Computed values

Nb0.25Mn0.75NiP (space group Pnma), disordered solid solution / DFT (r2SCAN) / ΔH_mix: 9.6 meV per atom / Ω (regular solution model): 0.153 eV per shared site / density: 6.95 g/cc / deviation from Vegard's law, (V − V_Vegard)/V_Vegard: 1.1 %
HfO1.958Se0.042 (space group P21/c), disordered solid solution / DFT (r2SCAN) / ΔH_mix: 40.9 meV per atom / Ω (regular solution model): 3.004 eV per shared site / density: 10.14 g/cc / deviation from Vegard's law, (V − V_Vegard)/V_Vegard: -0.8 %
Gd3Bi0.75Sb0.25O3 (space group C2/m), disordered solid solution / DFT (r2SCAN) / ΔH_mix: 0.2 meV per atom / Ω (regular solution model): 0.009 eV per shared site / net spin magnetic moment per atom: 0.00 μB per atom / density: 8.58 g/cc / deviation from Vegard's law, (V − V_Vegard)/V_Vegard: 0.0 %
Pt0.952Ir0.048S2 (space group P-3m1), disordered solid solution / r2SCAN+rVV10 / ΔH_mix: 0.1 meV per atom / Ω (regular solution model): 0.006 eV per shared site / net spin magnetic moment per atom: 0.00 μB per atom / density: 7.86 g/cc / deviation from Vegard's law, (V − V_Vegard)/V_Vegard: -1.9 %
Hf0.233Sm0.767N (space group Fm-3m), disordered solid solution / DFT (r2SCAN) / ΔH_mix: -15.5 meV per atom / Ω (regular solution model): -0.174 eV per shared site / density: 9.51 g/cc / deviation from Vegard's law, (V − V_Vegard)/V_Vegard: -0.4 %
Mo0.65Pt0.35S2 (space group R3m), disordered solid solution / r2SCAN+rVV10 (remark: The cell didn't keep the structure that is given, since its atoms moved up to 1.4 Å from their sites, so its values are those of a distorted form) / ΔH_mix: -6.7 meV per atom / Ω (regular solution model): -0.089 eV per shared site / net spin magnetic moment per atom: 0.03 μB per atom / density: 5.59 g/cc / deviation from Vegard's law, (V − V_Vegard)/V_Vegard: 7.0 %
Si0.867Tc0.133C (space group F-43m), disordered solid solution / DFT (r2SCAN) / ΔH_mix: 141.7 meV per atom / Ω (regular solution model): 2.452 eV per shared site / net spin magnetic moment per atom: 0.07 μB per atom / density: 3.84 g/cc / deviation from Vegard's law, (V − V_Vegard)/V_Vegard: 1.0 %
Cd0.35Zn0.65SnAs2 (space group I-42d), disordered solid solution / r2SCAN+rVV10 / ΔH_mix: 5.8 meV per atom / Ω (regular solution model): 0.103 eV per shared site / density: 5.60 g/cc / deviation from Vegard's law, (V − V_Vegard)/V_Vegard: 0.0 %
Ti1.5Al0.5O3 (space group P-1), disordered solid solution / r2SCAN+U / ΔH_mix: 26.6 meV per atom / Ω (regular solution model): 0.354 eV per shared site / net spin magnetic moment per atom: 0.00 μB per atom / density: 4.33 g/cc / deviation from Vegard's law, (V − V_Vegard)/V_Vegard: 0.1 %
Ti0.633Zr0.367S3 (space group P21/m), disordered solid solution / r2SCAN+rVV10 / ΔH_mix: 9.0 meV per atom / Ω (regular solution model): 0.155 eV per shared site / density: 3.40 g/cc / deviation from Vegard's law, (V − V_Vegard)/V_Vegard: 0.5 %
Cu2CdSn0.25Ge0.75Se4 (space group I-42m), disordered solid solution / DFT (r2SCAN) / ΔH_mix: 1.6 meV per atom / Ω (regular solution model): 0.070 eV per shared site / density: 5.66 g/cc / deviation from Vegard's law, (V − V_Vegard)/V_Vegard: 0.0 %
Ga0.633P0.367N (space group P63mc), disordered solid solution / DFT (r2SCAN) (remark: The cell didn't keep the structure that is given, since its atoms moved up to 2.7 Å from their sites, so its values are those of a distorted form; Its mixing energy is beyond any such alloy's, so the calculation probably failed) / ΔH_mix: -168.2 meV per atom / Ω (regular solution model): -1.449 eV per shared site / density: 4.73 g/cc / deviation from Vegard's law, (V − V_Vegard)/V_Vegard: -15.4 %
Mo3.75Ta1.25Si3 (space group I4/mcm), disordered solid solution / DFT (r2SCAN) / ΔH_mix: -9.0 meV per atom / Ω (regular solution model): -0.077 eV per shared site / density: 9.53 g/cc / deviation from Vegard's law, (V − V_Vegard)/V_Vegard: 0.0 %
Zr0.75Hf0.25CuSi2 (space group P4/nmm), disordered solid solution / DFT (r2SCAN) / ΔH_mix: 0.2 meV per atom / Ω (regular solution model): 0.005 eV per shared site / density: 6.29 g/cc / deviation from Vegard's law, (V − V_Vegard)/V_Vegard: -0.1 %
AgGa0.5In0.5O2 (space group R-3m), disordered solid solution / DFT (r2SCAN) / ΔH_mix: 21.0 meV per atom / Ω (regular solution model): 0.335 eV per shared site / density: 7.25 g/cc / deviation from Vegard's law, (V − V_Vegard)/V_Vegard: -0.2 %
Ti2Al0.25In0.75C (space group P63/mmc), random alloy / DFT (r2SCAN) / ΔH_mix: 3.6 meV per atom / Ω (regular solution model): 0.078 eV per shared site / density: 5.66 g/cc / deviation from Vegard's law, (V − V_Vegard)/V_Vegard: 0.0 %
CaV0.625Sn0.375O3 (space group Pnma), random alloy / r2SCAN+U / ΔH_mix: 22.1 meV per atom / Ω (regular solution model): 0.471 eV per shared site / density: 4.79 g/cc / deviation from Vegard's law, (V − V_Vegard)/V_Vegard: 0.5 %
Ni0.75Pt0.25Si (space group Pnma), disordered solid solution / DFT (r2SCAN) / ΔH_mix: 9.4 meV per atom / Ω (regular solution model): 0.100 eV per shared site / density: 7.87 g/cc / deviation from Vegard's law, (V − V_Vegard)/V_Vegard: 0.8 %
YCr0.75P0.25O4 (space group I4122), disordered solid solution / r2SCAN+U / ΔH_mix: 3.3 meV per atom / Ω (regular solution model): 0.107 eV per shared site / net spin magnetic moment per atom: 0.12 μB per atom / density: 4.29 g/cc / deviation from Vegard's law, (V − V_Vegard)/V_Vegard: 0.1 %
Mg2.833Sn0.167N2 (space group Ia-3), random alloy / DFT (r2SCAN) (remark: The cell didn't keep the structure that is given, since the atoms of one kind of site moved 0.27 Å together, so its values are those of a distorted form) / ΔH_mix: 35.0 meV per atom / Ω (regular solution model): 1.113 eV per shared site / density: 3.08 g/cc / deviation from Vegard's law, (V − V_Vegard)/V_Vegard: 0.1 %
Pb0.75Cr0.25S (space group Fm-3m), random alloy / r2SCAN+rVV10 / ΔH_mix: 89.8 meV per atom / Ω (regular solution model): 0.958 eV per shared site / density: 6.92 g/cc / deviation from Vegard's law, (V − V_Vegard)/V_Vegard: 3.2 %
Cu3Sb0.5As0.5S4 (space group I-42m), disordered solid solution / DFT (r2SCAN) / ΔH_mix: 2.1 meV per atom / Ω (regular solution model): 0.066 eV per shared site / density: 4.62 g/cc / deviation from Vegard's law, (V − V_Vegard)/V_Vegard: 0.0 %
Ca0.5Sr0.5SiO3 (space group P-1), disordered solid solution / DFT (r2SCAN) / ΔH_mix: 3.6 meV per atom / Ω (regular solution model): 0.072 eV per shared site / density: 3.48 g/cc / deviation from Vegard's law, (V − V_Vegard)/V_Vegard: 0.1 %
Ti5Ge2.25Si0.75 (space group P63/mcm), disordered solid solution / DFT (r2SCAN) / ΔH_mix: -0.3 meV per atom / Ω (regular solution model): -0.005 eV per shared site / density: 5.55 g/cc / deviation from Vegard's law, (V − V_Vegard)/V_Vegard: 0.0 %
Cr0.25Mo0.75 (space group Im-3m), disordered solid solution / DFT (r2SCAN) / ΔH_mix: 95.3 meV per atom / Ω (regular solution model): 0.508 eV per shared site / net spin magnetic moment per atom: 0.00 μB per atom / density: 9.42 g/cc / deviation from Vegard's law, (V − V_Vegard)/V_Vegard: 0.2 %
Y0.5Gd1.5O3 (space group Ia-3), random alloy / DFT (r2SCAN) / ΔH_mix: 1.5 meV per atom / Ω (regular solution model): 0.019 eV per shared site / net spin magnetic moment per atom: 0.00 μB per atom / density: 7.02 g/cc / deviation from Vegard's law, (V − V_Vegard)/V_Vegard: 0.0 %
Bi2Ge0.5Mn0.5Te4 (space group R-3m), disordered solid solution / r2SCAN+rVV10 / ΔH_mix: -1.4 meV per atom / Ω (regular solution model): -0.040 eV per shared site / net spin magnetic moment per atom: 0.00 μB per atom / density: 7.32 g/cc / deviation from Vegard's law, (V − V_Vegard)/V_Vegard: -0.3 %
BiSb3Te3 (space group R-3m), disordered solid solution / r2SCAN+rVV10 / ΔH_mix: 2.8 meV per atom / Ω (regular solution model): 0.026 eV per shared site / density: 6.90 g/cc / deviation from Vegard's law, (V − V_Vegard)/V_Vegard: 0.3 %
Cu2ZnGe0.125Sn0.875S4 (space group I-42m), disordered solid solution / DFT (r2SCAN) / ΔH_mix: 1.3 meV per atom / Ω (regular solution model): 0.093 eV per shared site / density: 4.58 g/cc / deviation from Vegard's law, (V − V_Vegard)/V_Vegard: 0.0 %
Ta0.5Nb0.5ON (space group P21/c), disordered solid solution / DFT (r2SCAN) / ΔH_mix: 0.1 meV per atom / Ω (regular solution model): 0.001 eV per shared site / density: 8.64 g/cc / deviation from Vegard's law, (V − V_Vegard)/V_Vegard: 0.0 %
BiFe0.5Al0.5O3 (space group R3c), disordered solid solution / r2SCAN+U / ΔH_mix: 14.5 meV per atom / Ω (regular solution model): 0.290 eV per shared site / net spin magnetic moment per atom: 0.00 μB per atom / density: 8.35 g/cc / deviation from Vegard's law, (V − V_Vegard)/V_Vegard: 0.5 %
Ir0.5Rh0.5Ge (space group Pnma), disordered solid solution / DFT (r2SCAN) / ΔH_mix: -6.3 meV per atom / Ω (regular solution model): -0.050 eV per shared site / density: 11.9 g/cc / deviation from Vegard's law, (V − V_Vegard)/V_Vegard: -0.1 %